Calculated properties

[r2SCAN+rVV10] bare (0001) face of ruthenium, bis(ethylcyclopentadienyl)ruthenium adsorbed on a full inhibitor layer of methanesulfonic acid (bound by MeSO3H → CH3SO3* + ½ H2; 5.7 per nm²), less one molecule per cell,, 1.57 nm² periodic slab model: shortest distance from the molecule's C to an inhibitor's H = 2.50 Å, height of the precursor's Ru above the undisturbed layer's top heavy atom = 2.5 Å, net Bader charge of the adsorbed molecule = 0.02 e